Computed values

When InAlPAs (Pmm2) (+3% biaxial strain in the (001) plane) is calculated with DFT (PBEsol), the strain energy is 12.18 meV per atom and the direction-averaged in-plane stress σip (positive for tension) is 2.651 GPa. We ran DFT-LDA on orthorhombic Cl4 S1 Sc4 Se3 (Fmm2) (under biaxial strain of +2% in the (001) plane) and found that its average volume per atom is 23.3 Å3/atom. We ran DFT-LDA on monoclinic Hg6 S3 Se1 Te2 (C2/m) and found that its mean density of states in a window of roughly ±0.4 eV centred on EF is 0.415 states/eV per atom. We ran DFT-LDA on CdZn3Hg2S5Se (Cm) (+3.6% biaxial strain in the (001) plane, other dimensions held) and found that its strain energy is 27.23 meV per atom and its direction-averaged in-plane stress σip (positive for tension) is 5.112 GPa. We ran DFT (PBEsol) on monoclinic Cs4 H4 S3 Se1 (Cm) and found that its enthalpy of formation is -0.79 eV per atom. We ran TASK on LiScAuIn (F-43m) and found that its harmonic average of the effective mass of holes over crystal directions is 0.338 m0. When orthorhombic ordered Hf0.5Zr0.5Au (Pmmm) is calculated with HSE06 hybrid DFT (remark: without LO-TO splitting), the highest phonon wavenumber at q = 0 (without LO–TO splitting) is 168 1/cm. When rhombohedral Al1 Au1 Sr2 (R3m) (using the Sr2PdAl cell parameters) is calculated with r2SCAN+D3(BJ)-ATM+SOC, the mean density of states in a window of roughly ±0.2 eV centred on EF is 0.826 states/eV per atom and the ⟨vF⟩ is 3.543 10⁵ m/s. When Ti3Mg5 (Pmmm) is calculated with HSE06 hybrid DFT (remark: doubtful: it relaxed to a cell whose proportions differ from the given one's by over 8%), the mean density of states in a window of roughly ±0.2 eV centred on EF is 0.448 states/eV per atom, the spin polarization near the Fermi level is -5.12 % and the maximum site-projected spin moment is 1.274 Bohr magnetons. When trigonal C1 Si1 Sn2 (P3m1) (uniaxial strain ∥ [0001]: -1%) is calculated with PET-OMat-S (machine-learned potential), the lowest optical phonon frequency at Γ (imaginary shown as negative) is 66.45 1/cm. We ran rev-vdW-DF2+U on orthorhombic ordered Zr0.5Ti0.5GeO4 (Immm) (under 10 GPa pressure) and found that its computed E_gap is 1.63 eV. When tetragonal Ga2 Ir3 Zn1 (P4/mmm) is calculated with r2SCAN meta-GGA, the enthalpy of formation is -0.42 eV per atom. We ran PET-MAD-S 1.6 (machine-learned potential) on cubic Mo1 Nb3 (Fm-3m) and found that its average volume per atom is 17.5 Å3/atom. When tetragonal C3 Mo4 N1 Ti4 (I4mm) is calculated with r2SCAN meta-GGA, the mean density of states in a window of roughly ±0.4 eV centred on EF is 0.344 states/eV per atom. When rhombohedral ordered Cd0.4Mg0.6S0.4Te0.6 (R3m) is calculated with DFT (PBEsol), the harmonic average of the effective mass of holes over crystal directions is 0.326 m0. We ran DFT (PBEsol) on MgSiF6 (Fm-3m) and found that its Hill-averaged Poisson ratio is 0.269, its longitudinal wave velocity of the polycrystalline aggregate is 7.402 km/s, its transverse acoustic velocity vT in polycrystalline form is 4.161 km/s and its Debye temperature from elastic constants is 595.5 K. We ran MS-PBEl on tetragonal Pd1 Ru1 Ti4 (P4/mmm) (remark: doubtful: the average over energy may be far from the value at the Fermi level itself, and can even change the other way) and found that its mean density of states in a window of roughly ±0.2 eV centred on EF is 0.676 states/eV per atom. When monoclinic Al1 Br6 Lu1 (C2) is calculated with GAM, the mean clamped-ion dielectric constant is 3.473 and the orientationally averaged refractive index in the long-wavelength limit is 1.864. We ran r2SCAN meta-GGA on La6LuScO2 (Fm-3m) (+1% biaxial strain in the (001) plane) (remark: without LO-TO splitting) and found that its highest phonon wavenumber at q = 0 (without LO–TO splitting) is 317 1/cm. We ran HSE06 hybrid DFT on cubic Pt1 Si1 Ti1 (F-43m) and found that its computed lowest direct bandgap is 2.666 eV. We ran SevenNet-0 (machine-learned potential) on cubic Cu1 Pd1 Zn2 (Fm-3m) (remark: without LO-TO splitting) and found that its highest phonon wavenumber at q = 0 (without LO–TO splitting) is 165 1/cm. When tetragonal Ca1 Mg1 O8 W2 (I-4) is calculated with PET-OMat-S (machine-learned potential), the max. Γ phonon freq. (computed cell) is 847.5 1/cm. We ran MACE-MPA-0 (machine-learned potential) on tetragonal Ca1 Ga1 Rh1 (P4/nmm) and found that its enthalpy of formation is -0.70 eV per atom. When rhombohedral As1 K1 Li2 (R3m) is calculated with r2SCAN meta-GGA, the me* is 0.22 m0.